First-principles data

Sc at the Σ7 (21-30)[0001] symmetric tilt grain boundary in hcp Ru, substituting for Ru, 1.64 solute atoms per nm² by PBEsol + Landauer transport (remark: the same calculation in r2SCAN missed its lab check on pure metals' clean boundaries; may not be converged) → increase in resistance-area product over the clean boundary 0.138 fΩ m², specific resistance 0.718 fΩ m², mean electron reflection probability 51.2 %, ballistic Landauer conductance per unit area 0.7128 ×10¹⁵ S/m²
symmetric (310)[001] tilt GB (Σ = 5) in L1_2-phase Al₃Sc decorated with O interstitials, areal solute density 0.95 atoms/nm² by r2SCAN + Landauer transport (remark: this method missed its lab check on pure metals' clean boundaries; may not be converged) → increase in resistance-area product over the clean boundary 0.050 fΩ m², specific resistance 1.84 fΩ m², mean electron reflection probability 51.6 %, ballistic Landauer conductance per unit area 0.2802 ×10¹⁵ S/m²
Si at the Σ3(112)[11̄0] symmetric tilt GB in fcc Cu, substitutional at Cu site, 1.6 solute atoms/nm² by LAK + Landauer transport (remark: the same calculation in r2SCAN missed its lab check on pure metals' clean boundaries; may not be converged) → increase in resistance-area product over the clean boundary 0.092 fΩ m², specific resistance 0.201 fΩ m², mean electron reflection probability 18.4 %, ballistic Landauer conductance per unit area 0.9175 ×10¹⁵ S/m²
S at the Σ3(112)[11̄0] symmetric tilt GB in fcc Rh, interstitial site, solute coverage 5.65 atoms/nm² by PBEsol + Landauer transport (remark: the same calculation in r2SCAN missed its lab check on pure metals' clean boundaries; the solute changed the boundary's structure; the functionals differ widely on the added resistance; may not be converged) → increase in resistance-area product over the clean boundary 0.087 fΩ m², specific resistance 0.473 fΩ m², mean electron reflection probability 52.1 %, ballistic Landauer conductance per unit area 1.101 ×10¹⁵ S/m²